Computed values

The phosphorus–iron complex (P_N–Fe_Ga) in wurtzite GaN (charge state -1, Cs symmetry) was studied in HSE06 at r2SCAN's lattice, where its mean distance from P to 3 Ga neighbours (for the defect's P) equals 2.198 Å.
Within r²SCAN, an O atom (bonded to 1 In and 3 Ga; 3.46 Å from the defect) at an O vacancy (charge 0; the missing O was bonded to 2 In and 2 Ga; nearest metals Ga at 1.0 Å, Ga at 2.2 Å, In at 2.2 Å, In at 2.8 Å and Ga at 3.2 Å) in amorphous ternary oxide containing indium and gallium in a mole ratio of 1 to 5 (remark: such values missed their lab check; a learned potential made the glass) is found to have a quadrupole coupling C_Q of ¹⁷O of 3.79 MHz and a field-gradient asymmetry η of 0.08.
Within LDA on r2SCAN+rVV10 geometries, an MFM capacitor at V = 0 (film: Pca21 Hf0.5Zr0.5O2 (001), both electrodes: W (110)) (8 cation monolayers, chemically ordered alloy, epitaxially strained bcc W, ideal abrupt monodomain, nonpolar reference cubic fluorite, Ru substituted for the electrode metal in the plane next to the film at the top interface, P pointing toward the bottom, away from the top interface) (remark: not checked against measurements) is found to have a shift of the top interface's electron barrier from the unmodified interface's of 0.38 eV.
Within r²SCAN, wurtzite GaN co-doped with Be (4.17% of cation sites) and Si (4.17% of cation sites) (fully relaxed Ga44Be2Si2N48 supercell, one special quasi-random structure) (remark: not checked against measurements) is found to have a static permittivity perpendicular to c (at fixed strain) of 9.66 and a static permittivity along c (at fixed strain) of 10.70.
the reaction Ta(NH3)Cp2* → Ta(NH2)Cp2* + H* on N-terminated ε-TaN(10-11) was studied in harmonic transition-state theory on rev-vdW-DF2 (remark: this method missed its lab check on barriers), where its log10 of the forward rate constant in s⁻¹ (200 °C) equals 5.9, its log10 of the forward rate constant in s⁻¹ (300 °C) equals 7.0, its log10 of the forward rate constant in s⁻¹ (400 °C) equals 7.9 and its log10 of the backward rate constant in s⁻¹ (300 °C, per site at unit coverages) equals -3.6.
The oxygen–hafnium complex (O_i–Hf_Zr) in monoclinic O2Zr (charge -1, spin 1/2, about C1 symmetry, nucleus: Zr with 8 O at 2.07 to 2.36 Å, 2.21 Å from the atom with the most spin) was studied in HSE (remark: this charge is never the stable one; the isotropic part lacks core polarization), where its axial ⁹¹Zr hyperfine coupling b (A∥ = a + 2b) equals 0.49 MHz.
splitting of chemisorbed NH3 into adsorbed NH2 and a hydrogen adatom on Al-terminated Ni2Al3(10-11) was studied in rev-vdW-DF2 (remark: this method missed its lab check), where its activation barrier from the adsorbed reactant equals 0.83 eV and its energy of the transition state relative to the gas-phase reactant equals -0.29 eV.
Within HSE06-D3(BJ)//r2SCAN+rVV10 with a CCSD(T) cluster correction, the etch step (*O)SiF3 + HCl(g) → *OH + SiClF3(g) (HCl breaking the last Si-O back bond; once the site has reacted with 2 HF) on amorphous SiO2 with 1.4 free OH per nm² (at the Si that starts bonded to F at 1.56, F at 1.57, F at 1.58 and O at 1.59 Å, whose 1.59 Å bond breaks, 1.45 nm² cell) (remark: r2SCAN+rVV10 missed its lab check on barriers; one patch of a glass that a learned potential made; one site of one small amorphous model; the surface is metastable, as it has a lower form) is found to have an activation barrier (from the adsorbed state) of 1.55 eV, a transition-state energy (relative to the separated reactants) of 1.33 eV, a reverse barrier (from the adsorbed products) of 1.07 eV and an overall barrier (largest rise from any state to a later one, desorption included) of 1.55 eV.